Calculated properties

| compound | symmetry | theory | result |
|---|---|---|---|
| YAgS2 | P-421m | r²SCAN+D3(BJ) | mean atomic volume 21.5 A^3/atom |
| TiZrZn2 | Fm-3m, no. 225 | DFT (PBEsol) | D(E) averaged from about 0.2 eV below to about 0.2 eV above EF 0.346 states/eV per atom; Hill shear modulus 50.46 GPa; aggregate Young's modulus Y (VRH) 133.0 GPa; second-order elastic constant C11 150.4 GPa; second-order elastic constant C12 107.9 GPa; second-order elastic constant C44 88.86 GPa |